Computed values

rVV10 predicts that Ca1 Mg2 N1 Sb1 (P4/mmm) has a mean atomic volume of 19.1 Å^3/atom. HSE06 gives K1 Te2 Tl1 (I4/mcm) a mean atomic volume of 35.9 Å^3/atom.